Simulation summary

compound & space group & case & method & result \\
\hline
MoS₂ (molybdenum disulfide) & - & 2D form, +1% uniaxial strain in its plane, at right angles to a shortest lattice vector & DFT (PBE) & ionization energy 5.90 eV \\
orthorhombic Sn₂Si₂Ge₃C & Fmm2 & - & PET-OMat-S (machine-learned potential) & volume 21.8 Å³/atom \\
tetragonal CaPbHfTiO₆ & P4̄2c & - & MACE-MPA-0 (machine-learned potential) & formation energy -2.97 eV/atom \\
CdZnCl₄ (cadmium zinc chloride) & - & 2D form, +3% biaxial strain in its plane & PW91 & electron affinity 4.25 eV \\